DFT results

According to r²SCAN-D4//ωB97X-D3(BJ), gaseous NH (name: imidogen) (remark: a ground state's spin is unsure) has a first adiabatic ionization energy of 13.63 eV.

According to PBEsol on r²SCAN+rVV10 geometries, an isolated slab with 6 metal-atom layers built from bulk ferroelectric Pca21 HfO2 in the (001) orientation (polar axis c, 1×2 cell, with 2 × (OH⁻ added on the positive face and H⁺ added on the negative face), doped with 1 La for Hf and 1 interstitial H per 52 Å² cell, dopants in the outermost cation layer at the polarization's positive face) (remark: not checked against measurements; includes a lasting rearrangement of the host) has an energy of solution of hexagonal La2O3 with uptake of H2O and formation of monoclinic HfO2 of -1.754 eV per La.

At the r²SCAN level, an interstitial F atom at the Σ5 (210)[001] symmetric tilt boundary of fluorite-structured NiSi2 (one solute atom per 1.30 nm²) (remark: not checked against measurements; the cut leaves faces that lie above the crystal's plain ones) shows a solute-induced change in the work of separation per solute atom in the Rice-Wang model, solute staying where cleavage leaves it (negative = embrittling) of -1.56 eV, a solute-induced change in work of separation, without solute migration to a more stable surface site of -0.19 J m⁻² and a free-surface segregation energy of an interstitial solute in bulk NiSi2, solute at its post-cleavage position without relocation (negative if favourable) of -3.70 eV.

According to HSE06 on r²SCAN geometries, a Zn atom (bonded to 4 O; 3.07 Å from the defect) at an O vacancy holding one H (charge -1; as H on metal; the missing O was bonded to 3 In and 1 Zn; nearest metals In at 1.7 Å, Zn at 2.0 Å, Zn at 2.2 Å, Zn at 2.7 Å and Zn at 3.0 Å) in amorphous In-Zn oxide (In:Zn = 1:3) (remark: such values missed their lab check; a learned potential made the glass; it may ionize in a larger cell; metals trap two of the electrons, and in HSE06 such forms are almost never as stable as charge +1) has a zinc-67 quadrupolar coupling C_Q of 12.2 MHz.

According to RPBE//r²SCAN+rVV10, the reaction Cl* + H* → HCl(g) (recombinative desorption) at neighbouring atoms of two dimers in one row (Si-Cl and Si-H) on otherwise clean Si0.25Ge0.75(001)-2x1 (2.51 nm² cell) (remark: not checked against measurements; one random arrangement of the alloy) has a reaction energy with products at infinite separation of 2.08 eV, an energy of reaction to the adsorbed products (desorption not included) of 2.12 eV and an E_des (product) of -0.04 eV.

According to HISS, an O dangling bond (backed by three Hf) near the interface of amorphous HfO2 on monolayer WS2 (1.5 Å into the amorphous HfO2 from interface 2) (remark: one site in one model; the defect moves or rebonds away from this site; the same calculation in HSE06 missed its lab check) has an E_t − E_V (+1/-1, ML WS2) of 0.20 eV.

According to HISS, O vacancy with 2 added H atoms near the amorphous Al2O3/amorphous InGaZnO4 interface (2.4 Å into the amorphous InGaZnO4 from interface 1) (remark: one site in one model; a nearby site is lower; a lower state of another sort isn't counted; a lower structure may be missing; not checked against measurements) has a passivation energy gain relative to 2 free H atoms (positive = bound), for charge +2 both with and without the added atoms of 6.20 eV.

At the ωB97M-V/C-PCM//B3LYP-D4 level, Ge–Si bond scission in Ge(SiH3)(OH)2-SiH3, a molecular model of SiGe, via acidic hydrolysis with H3O⁺ in water (3 further explicit waters, etchant at 1 mol/L, direct path with no adduct) (remark: this method missed its lab check; probably too high, as the hydronium must stay beside the bond) shows a Gibbs free energy of the reactant complex relative to the separated reactants at 25 °C of 19.2 kJ/mol, a Gibbs energy of activation Δ‡G with respect to the separate reactants (Ge-O forms as Ge-Si breaks, transfer of 3 H, T = 25 °C) of 207.1 kJ/mol and a free energy of the product complex with respect to the isolated reactants at 25 °C of 5.4 kJ/mol.

According to rev-vdW-DF2, H–I bond cleavage in adsorbed HI, leaving H* and I*, on TaSi2(10-12) with Si termination (remark: this method missed its lab check) has an activation energy from the adsorbed reactant of 0.04 eV and a transition-state energy relative to the gas-phase reactant of -0.29 eV.

At the r²SCAN ΔSCF on HSE06 geometries level, an O atom (bonded to 2 Si at 1.62 Å with an angle of 171°; 2.2 Å from the defect's centre; 2.0 Å into the amorphous SiO2 from the interface) at an O vacancy (charge 0; 1.4 Å into the amorphous SiO2 from the interface) in a stack of SiO2 on Si(001) (model 2) (remark: atoms' shifts narrowly missed their lab check; one small model of the interface) shows a core-level shift (CLS) of O 1s from its mean binding energy inside the pristine (defect-free) amorphous SiO2 of -0.41 eV.

At the r²SCAN ΔSCF level, a Ga atom (neighbours O at 1.84, 1.85 and 1.87 Å; H at 1.65 Å; nearest metal Zn at 3.17 Å; 1.65 Å from the defect) at an O vacancy holding two H (charge +2; as one H on metal and a hydroxyl; the missing O was bonded to 1 In, 1 Ga and 2 Zn; nearest metals Ga at 1.8 Å, In at 2.1 Å, Zn at 2.4 Å, Zn at 2.5 Å and In at 3.5 Å) in amorphous InGaZnO4 generated with a cooling rate of 270 K/ps (remark: not checked against measurements; a learned potential made the glass; without the cell's charged background, about 0.2 eV higher per unit of positive charge) shows a XPS chemical shift ΔE_b of the Ga 2p level relative to its mean in the defect-free film of 0.58 eV.

According to harmonic transition-state theory on r²SCAN+rVV10//rev-vdW-DF2, CH3N* → CH2N* + H* on Al/Ir-terminated IrAl(110) (remark: the same calculation in rev-vdW-DF2 missed its lab check on barriers) has a log10 k_fwd (s⁻¹) at 200 °C of 6.1, a log10 k_fwd (s⁻¹) at 300 °C of 7.3, a log10 k_fwd (s⁻¹) at 400 °C of 8.1 and a log10 of the reverse rate coefficient in s⁻¹ per surface site at 300 °C, for unit coverages of the reacting species of 2.6.

According to RPBE on r²SCAN geometries, cobalt diffusion by exchange with a vacancy in nickel monoaluminide (NiAl) (space group No. 221) (on Al's site, paired with a vacancy of Al, rich limits set by the pure elements or spontaneous vacancies, ignoring other compounds) (remark: the same calculation in r2SCAN missed its lab check; an upper bound; diffusion in real samples may be far faster) has a diffusion activation energy at the equilibrium vacancy concentration under Ni-rich conditions of 2.43 eV and a diffusion activation energy at the equilibrium vacancy concentration under Al-rich conditions of 3.48 eV.

At the HSE06 on r²SCAN+rVV10 geometries level, an isolated slab with 6 metal-atom layers built from bulk ferroelectric Pca21 Hf0.5Zr0.5O2 in the (001) orientation (polar axis c, Hf and Zr in alternate planes, with 2 NH3 taken up on each face per 26 Å² cell, faces named by its polarization as cut) (remark: not checked against measurements; the film left that phase as it relaxed, and what it became depends on the search) shows a slab energy in excess of the bulk crystal and free NH3 at 0 K, divided by the total area of both surfaces of 0.643 J m⁻² and a formation energy relative to monoclinic P21/c bulk and gas-phase NH3 at 0 K of 244.1 meV per cation.

At the DD-PBE0 on HSE06 geometries level, interstitial Ni in monoclinic HfO2 (space group P21/c) (charge +1, spin 1/2, about Ci symmetry, nucleus: O with 1 Ni at 1.99 Å and 3 Hf at 2.11 to 2.16 Å, 1.99 Å from the atom with the most spin, mean of 2 alike) shows a Fermi contact hyperfine coupling a_iso of ¹⁷O of -33.6 MHz, an anisotropic part b of the ¹⁷O hyperfine interaction (A∥ = a_iso + 2b) of -7.31 MHz, an electric quadrupole interaction constant eQV_zz/h of O-17 of 2.10 MHz and a Voronoi spin population of the atom of 0.036 electrons.

According to ωB97M-V//ωB97X-D3(BJ), the dissociation of an isolated PO2I molecule into PO2 and I⁻ upon capture of a free electron (remark: not checked against measurements) has a 0 K thermochemical threshold energy of -0.82 eV.